First-principles data

| Crystal | System | Functional | Remark | Result |
|---|---|---|---|---|
| Pd_4 on bare Si(100)-p(2×2) featuring buckled surface dimers, no passivation | most stable structure that is 3D or stands on the surface | r²SCAN+rVV10 | an atom lies within the surface | minimum intra-cluster Pd-Pd bond length 2.70 Å; nearest-neighbor distance to a surface Si atom 2.25 Å; qB(cluster) -2.04 e; net spin magnetization of the cluster by Hirshfeld partitioning 0.0 Bohr magnetons; binding energy of the cluster to the surface, relative to the free cluster in the same frozen geometry (positive if bound) 11.41 eV |
| clean distorted cubic TaN(100) surface with an adsorbed Pd_5 cluster | most favorable lying-down configuration | PBEsol | a soft, vacancy-free slab, unlike the real crystal | minimum intra-cluster Pd-Pd bond length 2.62 Å; nearest-neighbor distance to a surface Ta atom 2.49 Å; qB(cluster) -1.91 e; net spin magnetization of the cluster by Hirshfeld partitioning 0.0 Bohr magnetons; binding energy of the cluster to the surface, relative to the free cluster in the same frozen geometry (positive if bound) 11.13 eV |
| Pd_2 cluster on the bare TiSi2(001) surface of the C54 phase | lowest-energy configuration found, surface reaction allowed | r²SCAN+rVV10 | may include a change of the surface itself; it reacts with the surface, and a lower structure may well be missing; the thin slab distorts; the surface is metastable, as it has a lower form | minimum intra-cluster Pd-Pd bond length 3.04 Å; nearest-neighbor distance to a surface Si atom 2.29 Å; qB(cluster) -1.64 e; net spin magnetization of the cluster by Hirshfeld partitioning 0.0 Bohr magnetons; binding energy of the cluster to the surface, relative to the free cluster in the same frozen geometry (positive if bound) 9.62 eV |